DFT results

Calculations on orthorhombic CoSr₂B₁₀ in Pbam with r2SCAN yield a formation energy of -0.42 eV/atom.

Calculations on BOS in P1 with r²SCAN+rVV10 yield an energy separation ΔE to the next valence band of 2.86 eV.

With r²SCAN+rVV10, we obtain for monoclinic C₁₀H₁₀CdCl₂N₂ in P2₁/c a single-crystal elastic constant C46 of 1.9 GPa.

Calculations on tetragonal AlRu₅Ta₂B₂ in P4/mbm with r2SCAN yield an electric field gradient Vzz at Ta of 10.2 ×10²¹ V/m², an EFG asymmetry parameter η at the Ta site of 0.09, a magnitude of the Ta quadrupole coupling constant of 781 MHz, a highest-frequency Ta NQR line of 167 MHz, an electric field gradient Vzz at Al of 0.59 ×10²¹ V/m² and an EFG asymmetry parameter η at the Al site of 0.00.